Calculated properties

compound  space group  case  method  remark  average electron effective mass [m_e]
Ge3Sn3N8  Pm  -  LDA  -  0.18
In2SeS  R3m  -  PBEsol+D3  -  0.10
V4BiLiO12  P-1  at 2.5 GPa  GGA-PBEsol  doubtful  1.95
cubic perovskite PbSnO3  Pm-3m  +2% uniaxial strain along [001]  GGA-PBE  -  0.24
Na2MoO4  Fd-3m  -0.5% uniaxial strain along [001]  rev-vdW-DF2  doubtful  4.47
V2ZnO6  C2  +1.5% uniaxial strain along [001], other dimensions held  GGA-PBE  -  3.16
Al3BN4  P-43m  -  GGA-PBEsol  -  0.46
Sr2ZrSnO6  I4/m  -1% biaxial strain in the (110) plane  GGA-PBEsol  doubtful  0.53
Sn3SiO8  Cmmm  +3% biaxial strain in the (100) plane  PBE+D3(BJ)  doubtful: the gap is so narrow that the bands may be inverted  0.13
SnMgS2  P4mm  -  PW91  -  0.36
Zn2STe  P-4m2  -  GGA-PBE  -  0.11
Cu3TeS3Cl  R3m  +1% biaxial strain in the (11-20) plane, other dimensions held  GGA-PBE  -  0.38